Calculated properties

At the r2SCAN level, Bi3W2SbO12 in P1 (temperature: 900, doping: 19) shows a N_v*K* (n-type, 10¹⁹ cm⁻³, 900 K) of 1.0, an n-type power factor anisotropy at 900 K (best-axis peak over worst-axis value at the same doping) of 111.1, a complexity factor at 900 K under 10¹⁹ cm⁻³ hole doping of 0.1 and a peak σS² along the most favourable axis relative to σS² along the least favourable axis at equal p-type doping (900 K) of 8.0.